First-principles data

r²SCAN+rVV10 run on otherwise H-terminated diamond (110) surface, reaction H(g) + CH3* → CH2* + H2(g) (abstraction by a radical) at a surface C atom, adjacent C-H group, surface supercell of 1.07 nm² finished: Bader charge of the reacting C atom at the transition state = -0.07 e